DFT results

r2SCAN with semicore states run on amorphous InGaZnO4 of low density (5.24 g/cm³), Zn atom (bonded to 5 O at 1.91 to 2.42 Å), defect-free, quenched sample 2 (remark: such values missed their lab check; a learned potential made the glass) finished: ⁶⁷Zn quadrupolar coupling constant C_Q = -31.4 MHz
HSE06 on r2SCAN geometries run on In-Ga-Zn oxide (amorphous, 1:1:2 metal atomic ratio), Zn atom (bonded to 4 O; 3.86 Å from the defect) at an O vacancy holding two H (charge +2; as one H on metal and a hydroxyl; the missing O was bonded to 1 In and 3 Zn; nearest metals Zn at 2.0 Å, Zn at 2.0 Å, In at 2.1 Å, Zn at 2.4 Å and Zn at 3.6 Å) (remark: such values missed their lab check; a learned potential made the glass) finished: ⁶⁷Zn quadrupolar coupling constant C_Q = -22.7 MHz
r2SCAN run on In-Ga-Zn oxide (amorphous, 1:3:2 metal atomic ratio), Zn atom (bonded to 4 O at 1.92 to 2.02 Å), defect-free, quenched sample 1 (remark: such values missed their lab check; a learned potential made the glass) finished: ⁶⁷Zn quadrupolar coupling constant C_Q = 15.2 MHz, asymmetry parameter η of the electric field gradient tensor = 0.07
r2SCAN run on non-crystalline Ga-Zn oxide of metal composition Ga:Zn = 1:1, Zn atom (bonded to 4 O; to 5 O without the defect; 3.64 Å from the defect) at an O vacancy (charge +2; the missing O was bonded to 1 Ga and 3 Zn; nearest metals Zn at 2.0 Å, Zn at 2.3 Å, Zn at 2.5 Å, Ga at 3.2 Å and Ga at 3.2 Å) (remark: such values missed their lab check; a learned potential made the glass; includes a lasting rearrangement of the glass) finished: ⁶⁷Zn quadrupolar coupling constant C_Q = 21.2 MHz, asymmetry parameter η of the electric field gradient tensor = 0.34
LAK on r2SCAN geometries run on non-crystalline In-Zn oxide of metal composition In:Zn = 1:5, Zn atom (bonded to 5 O; 3.42 Å from the defect) at interstitial H (charge -1; as H on metal; nearest metals Zn at 1.6 Å, In at 2.1 Å, Zn at 2.6 Å, Zn at 3.2 Å and Zn at 3.2 Å) (remark: such values missed their lab check; a learned potential made the glass; usually not the lowest form at this charge) finished: ⁶⁷Zn quadrupolar coupling constant C_Q = -20.9 MHz
r2SCAN with semicore states run on In-Ga-Zn oxide (amorphous, 4:2:3 metal atomic ratio), Zn atom (bonded to 4 O at 1.95 to 2.01 Å), defect-free, quenched sample 1 (remark: such values missed their lab check; a learned potential made the glass) finished: ⁶⁷Zn quadrupolar coupling constant C_Q = 9.6 MHz
HSE06 on r2SCAN geometries run on In-Ga-Zn oxide (amorphous, 1:1:4 metal atomic ratio), Zn atom (bonded to 4 O; 3.89 Å from the defect) (the higher in coupling of 2 such) at an O vacancy holding one H (charge -1; as H on metal; the missing O was bonded to 1 In and 3 Zn; nearest metals Ga at 1.5 Å, In at 1.8 Å, Zn at 2.5 Å, Zn at 2.6 Å and Zn at 3.3 Å) (remark: such values missed their lab check; a learned potential made the glass; metals trap two of the electrons, and in HSE06 such forms are almost never as stable as charge +1) finished: ⁶⁷Zn quadrupolar coupling constant C_Q = -22.2 MHz
r2SCAN run on amorphous In-Ga-Zn oxide (In:Ga:Zn = 3:2:1), Zn atom (bonded to 4 O at 1.92 to 2.16 Å), defect-free, quenched sample 1 (remark: such values missed their lab check; a learned potential made the glass) finished: ⁶⁷Zn quadrupolar coupling constant C_Q = 33.0 MHz, asymmetry parameter η of the electric field gradient tensor = 0.57